Calculated properties

wurtzite Al0.75Sc0.25N with Zn on 4.17% of the cation sites and Hf on 4.17% of the cation sites, stress-free, one quasi-random Al32Sc12Hf2Zn2N48 cell, uniform polarization reversal through the layered hexagonal structure | r²SCAN (remark: the same calculation in r2SCAN+rVV10 missed its lab check; real films switch at far lower fields) | intrinsic coercive field for forward switching, from the steepest slope of the energy path: 15.1 MV/cm | intrinsic coercive field for backward switching, from the steepest slope of the energy path: 14.4 MV/cm
the reaction ScCp2Cl* → ScCp2* + Cl* on Al/Sc-terminated Al3Sc(111) precovered with 2.5 (Cp) per nm², 2.03 nm² cell | optB88-vdW//rev-vdW-DF2 (remark: the same calculation in rev-vdW-DF2 missed its lab check on clean surfaces' barriers; the surface itself rearranges) | TS energy shift, covered minus clean surface, gas-referenced: 0.80 eV
a single Ir adatom on bare wurtzite ZnO(10-10) | GGA-PBEsol (remark: the same calculation in r2SCAN+rVV10 missed its lab check on metal adatoms; the adatom is metastable, as it's lower once it enters or rearranges the surface) | adatom adsorption energy E_ads (gas-phase atom as zero, negative if bound): -3.808 eV
Si-site vacancy close to the SiO2/4H-SiC interface, model 3 with SiO2 on both polar faces, 3.2 Å inside 4H-SiC from interface 1, where its Si face (0001) meets SiO2, site bonded to 4 C | HSE (remark: one site in one model; the defect moves or rebonds away from this site; a broken-symmetry spin state; this method missed its lab check) | thermodynamic transition level ε(0/-1) relative to the valence band maximum of amorphous SiO2: 4.33 eV | trap level (0/-1) below EC of a-SiO2: 3.14 eV
cubic GaP (gallium(III) phosphide) (F-43m), Ni_Ga at the Ga core of the perfect 60° dislocation, Burgers vector 1/2⟨110⟩, line along ⟨110⟩, glide plane (111), core structure: glide set, with a 5/7 ring and a single period, one defect per 15.4 Å of line | r²SCAN | distance between Ni and its closest neighboring atom at the core, charge 0: 2.25 Å | Löwdin charge on Ni at the dislocation core in charge state 0: 0.69 e | Hirshfeld magnetic moment of Ni at the dislocation core in charge state 0: 0.68 μB | separation between the most favourable binding site and the centre of the dislocation core in charge state 0: 0.9 Å | excess Voronoi volume, in the undecorated dislocation core, of the lowest-energy site for defect charge 0: 18.7 %
wurtzite beryllia (P63mc), point defect Sb_Be, charge state +3 | r²SCAN (remark: its structure depends on the supercell's size) | d_Sb–O (3 nearest O): 1.87 Å | Sb–O bond-stretching force constant (3 nearest O neighbours): 27.5 eV/Å² | interatomic distance r(Sb–O) to the 4th closest O atom: 1.93 Å | spring constant along the line from antimony to the 4th closest oxygen atom: 19.2 eV/Å² | interatomic distance r(Sb–O) to the 5th closest O atom: 2.09 Å | spring constant along the line from antimony to the 5th closest oxygen atom: 4.9 eV/Å²
interstitial O near the interface of amorphous Al2O3 on amorphous SiO2, 0.5 Å into the amorphous Al2O3 from interface 2, bonded to 1 O + 1 Si at charge +1, bonded to 1 Al + 1 Si at charge -2 | TASK (remark: one site in one model; shallow levels aren't counted; the defect moves or rebonds away from this site) | q(EF = E_VBM), a-Al2O3: 0.00 e | defect charge state with the Fermi level at the conduction band edge of amorphous Al2O3: -2 e
4H-silicon carbide, Ti_Si–O_C complex, 4H polytype, charge -1, spin 1/2, on the hexagonal site of C and the quasi-cubic site of Si, about Cs symmetry, nucleus: Ti with 1 O at 2.04 Å, 3 C at 2.07 to 2.30 Å and 1 Si at 2.61 Å, part of the defect and with the most spin | HSE (remark: not checked against measurements) | nuclear quadrupole coupling constant CQ of ⁴⁷Ti: -25.7 MHz | η: 0.69
the gas-phase protolysis IrCl3 + (CH3)3CNH2 → Ir((CH3)3CNH)Cl2 + HCl | CCSD(T)//ωB97X-D3(BJ) (remark: the same calculation in ωB97M-V missed its lab check on transition metals' reaction enthalpies; strong spin-orbit coupling is left out) | enthalpy change of the reaction at 298 K: -80.2 kJ/mol
F⁻ attack on the Si-Si bond of SiF3-SiF3 in aqueous solution (silicon cluster model), 3 additional explicit water molecules, 1 M etchant, associative mechanism | PBE0-D3(BJ)/SMD//B3LYP-D4 (remark: this method missed its lab check; no saddle was found, so a constrained structure stands in for it) | first transition-state free energy with respect to infinitely separated reactants (silicon–oxygen bond formation and hydrogen transfer, 25 °C): 23.5 kJ/mol
ordered Hf0.5Zr0.5O2 (Pc), Sr_Hf–C_O complex, polar orthorhombic phase, Hf and Zr in alternate (001) planes, charge -1, spin 1/2, on the O site with 2 Hf and 1 Zr at a mean 2.11 Å, about C1 symmetry, nucleus: Sr with 7 O at 2.36 to 3.06 Å and 1 C at 2.61 Å, part of the defect, 2.61 Å from the atom with the most spin | HSE (remark: the isotropic part lacks core polarization) | isotropic ⁸⁷Sr hyperfine coupling constant: 3.62 MHz | ⁸⁷Sr anisotropic hyperfine coupling b (A∥ = a + 2b): -0.71 MHz
Mo-for-Ni substitution at the Σ5 (310)[001] symmetric tilt grain boundary in NiAl of CsCl type, 0.78 nm² per solute atom | RPBE (remark: not checked against measurements) | ΔE_seg for the lowest-energy segregation site, bulk NiAl substitutional reference (negative = attractive): -0.90 eV
amorphous HfF4, ligand transfer F* + SiCl3(CH3) → Cl* + SiFCl2(CH3), which hands Cl to a top Hf atom (originally bonded to 6 F), A = 1.39 nm² per surface cell | HSE06-D3(BJ)//r2SCAN+rVV10 (remark: r2SCAN+rVV10 missed its lab check on barriers; one site of one small amorphous model) | activation energy Ea, referenced to the adsorbed state: 0.61 eV | TS energy relative to separated reactants: -0.02 eV | reverse reaction barrier with the products still adsorbed: 0.85 eV | highest overall barrier between any state and a later state, with the desorption step counted: 0.61 eV
clean (0001) surface of β-Si3N4, surface Si atom (bonded to 3 N, and to Mo of the adsorbate; 0.1 Å below the adsorbate-free surface's top heavy atom) beside reacted Mo(CO)6 (split into C5MoO5 (on N and Si) and CO (on N and Si)), adsorbed at an areal density of 0.67/nm² | r2SCAN ΔSCF on r2SCAN+rVV10 geometries (remark: its lab check passed, but had no case like this; the surface is metastable, as it has a lower form; other products may be lower) | Si 2p3/2 BE (vs. E_vac of the adsorbate-free surface, one-point calibration to experiment): 106.27 eV | ΔBE(Si 2p3/2) vs. the substrate peak: -0.54 eV | Si 2p3/2 BE shift from the substrate line (initial-state part only): -0.08 eV | Si 2p3/2 core-level shift from the substrate line (final-state part only): -0.46 eV
amorphous InGaZnO_x (In/Ga/Zn molar ratio 2/1/1), In atom (bonded to 4 O and 1 H; to 6 O without the defect; 1.94 Å from the defect) at an O vacancy with one H 2.2 Å away (charge -1; as H on metal; the missing O was bonded to 1 In and 2 Ga; the metals nearest to the vacant site are Ga at 1.0 Å, Ga at 1.8 Å, In at 2.7 Å, In at 3.0 Å and Zn at 3.4 Å) | HSE06 on r2SCAN geometries (remark: such values missed their lab check, which had only other elements; a learned potential made the glass; metals trap two of the electrons, and in HSE06 such forms are almost never as stable as charge +1; the sign means little, as η is near 1) | ¹¹⁵In nuclear quadrupole coupling constant (C_Q): -217 MHz
amorphous In2O3, O atom (bonded to 4 In at 2.12 to 2.28 Å) (the higher in coupling of 2 such), non-defective cell, melt-quench realization 7 | HSE06 on r2SCAN geometries (remark: such values missed their lab check; a learned potential made the glass) | ¹⁷O QCC (C_Q): 2.33 MHz